We ran DFT (r2SCAN) on PdRuZr6 (space group I4/mmm, No. 139) and found that its absolute value of eQV_zz/h at the palladium nucleus is 43.5 MHz and its highest-frequency Pd NQR line is 13.0 MHz. When Ca4As2Te (space group Fd-3m, No. 227) is calculated with r2SCAN+rVV10, the pressure coefficient of the band gap dE_g/dP is -4.5 meV/GPa, the theoretical V(dE_g/dV) is 0.16 eV, the theoretical logarithmic volume derivative of the minimum direct bandgap is 0.14 eV and the hydrostatic bulk modulus is 36.2 GPa.